DFT results

bare w-ZnO(10-10), surface Zn atom (bonded to 3 O, and to I of the adsorbate; level with the adsorbate-free surface's top heavy atom) beside reacted SiH2I2 (split into H2ISi (on O and Zn) and I (on Zn)), coverage 0.75 per nm² by PBEsol ΔSCF on r2SCAN+rVV10 geometries (remark: its lab check passed, but had no case like this; other products may be lower) → binding energy offset of the zinc 2p3/2 photoemission peak from the substrate's own peak 0.33 eV